Computed values

We ran DFT-r2SCAN on W substituting for Nb in Rb2NbSeCl5 [I4mm] (1 in 4) and found that its calculated widest band gap in the vicinity of the Fermi level is 0.997 eV and its calculated HOMO-LUMO energy gap ΔE<sub>HL</sub> is 0.788 eV.
We ran DFT-HSE06 on Cl substituting for O (next to 6 Ba) in Ba3NiO4 [R-3c] (1 in 16) (remark: doubtful: the run may have ended in a false, metastable or unconverged electronic or spin state) and found that its calculated widest band gap in the vicinity of the Fermi level is 0.909 eV, its calculated HOMO-LUMO energy gap ΔE<sub>HL</sub> is 0.705 eV and its maximum site-projected spin moment is 1.555 μ_B.